| crystal | symmetry | method | fractional contribution of the dominant facet family to the Wulff surface area, using MLFF-relaxed rather than DFT-relaxed slabs [%] | Wulff shape elongation (MLIP-relaxed slabs, no DFT relaxation) | Wulff particle sphericity Ψ (surface slabs relaxed by a machine-learning force field, not DFT) |
|---|---|---|---|---|---|
| BrC$_4$NbSc$_4$ | R$\bar{3}$m, No. 166 | a learned potential, on slabs that it relaxed and DFT didn't | 52 | 1 | 0.72 |
| B$_6$O$_2$RbSc$_4$ | R$\bar{3}$m, No. 166 | a learned potential, on slabs that it relaxed and DFT didn't | 79 | 1 | 0.52 |